At the PBEsol level, ZrZn in Pm$\bar{3}$m, #221 shows a logarithmic mean energy of the phonons that couple of 11.9 meV and a product of λ and the phonons' mean square energy of 24 meV².
According to HSE06, Cs$_2$NiSb$_2$ in Cmmm, #65 has a theoretical band gap of 0.0 eV.
At the r2SCAN+rVV10 level, CsSb in I4$_1$/a, #88 shows a field gradient Vzz at Sb of -44.87 10²¹ V/m², an asymmetry η of the gradient at Sb of 0.46 and a frequency of ¹²¹Sb's highest NQR line of 170.27 MHz.
According to r2SCAN+rVV10, Mg$_2$In$_3$Te$_5$ in Immm, #71 has a density of 6.03 g/cm³, an energy above competing phases of 60 meV/atom, a cohesive energy of 3.02 eV/atom and a states at Fermi level of 0.28 per eV per atom.
At the r2SCAN+rVV10 level, Cs$_4$HgP$_2$ in R$\bar{3}$m, #166 (temperature: 300) shows a lattice thermal conductivity in its best direction at 300 K by the Boltzmann equation in r2SCAN of 0.79 W/(m K), a lattice thermal conductivity in its worst direction at 300 K by the Boltzmann equation in r2SCAN of 0.68 W/(m K), a ratio of the best direction's lattice thermal conductivity to the worst's at 300 K by the Boltzmann equation in r2SCAN of 1.16, a mean lattice thermal conductivity with one isotope of each element at 300 K by the Boltzmann equation in r2SCAN of 0.76 W/(m K), a mean width of the phonons, as a share of their frequency, at 300 K by the Boltzmann equation in r2SCAN of 3.4 % and a free path beyond which half of the heat is carried at 300 K by the Boltzmann equation in r2SCAN of 11.9 nm.
At the r2SCAN+D4 level, Zr(CN$_2$)$_2$ in Pbcn, #60 shows a density of 2.65 g/cm³ and an energy above competing phases of 67 meV/atom.
According to r2SCAN+rVV10, CaLa$_2$GeCl$_4$ in R$\bar{3}$m, #166 has a formation energy of -2.3 eV/atom.
According to r2SCAN+rVV10, averaged at 300 K, CsMnAs in P4/nmm, #129 has a mean hole mass of 0.90 mₑ.
At the r²SCAN level, SrIrB in P$\bar{6}$m2, #187 shows a width of the hyperbolic range of photon energy of 0.38 eV, a chroma C* of 9, a lightness L* of 71, a redness a* of -7, a yellowness b* of -6 and a least plasma energy over polarisations of 1.69 eV.
At the r2SCAN+U level, ZnMnO$_2$ in P3m1, #156 shows a largest atomic moment of 3.98 μB, a magnetisation of 0.00 T and a lead of parallel spins over the best other order of -111 meV per magnetic atom.
According to rev-vdW-DF2, (NO)(PF$_6$) in R3, #146 has a magnetic moment of 0.0 μB/atom.
According to r²SCAN, Ru$_3$IrAs$_{12}$ in R$\bar{3}$, #148 has a density of 7.51 g/cm³, an energy above competing phases of 84 meV/atom, a cohesive energy of 4.07 eV/atom and a states at Fermi level of 0.68 per eV per atom.
In the lab, Sc2Te3 (phase not stated) shows a density of 5.29 g/cm³ and a cohesive energy of 4.38 eV per atom (heats of formation). According to r2SCAN+rVV10, Sc$_2$Te$_3$ in Immm, #71 has a density of 5.23 g/cm³, an energy above competing phases of 36 meV/atom and a cohesive energy of 4.59 eV/atom.
According to a learned potential, quasi-harmonic to first order, on a structure that the potential relaxed and DFT didn't, PrNi$_2$As$_2$ in I4/mmm, #139 has a mean linear thermal expansion at 300 K by a learned potential of 13.0 10⁻⁶/K, a mean linear thermal expansion from 300 to 1000 K by a learned potential of 13.5 10⁻⁶/K, a mean Grüneisen parameter at 300 K by a learned potential of 2.06, a thermal pressure coefficient at 300 K by a learned potential of 4.92 MPa/K, a thermal expansion along a at 300 K by a learned potential of 16.6 10⁻⁶/K and a thermal expansion along b at 300 K by a learned potential of 16.6 10⁻⁶/K.
At the PBEsol level, SrCaInN in Cmcm, #63 shows a density of 4.52 g/cm³ and a states at Fermi level of 0.33 per eV per atom.
At the r²SCAN level, Ta$_2$NbN$_3$S$_3$ in P$\bar{1}$, #2 shows a density of 6.07 g/cm³ and a cohesive energy of 6.20 eV/atom.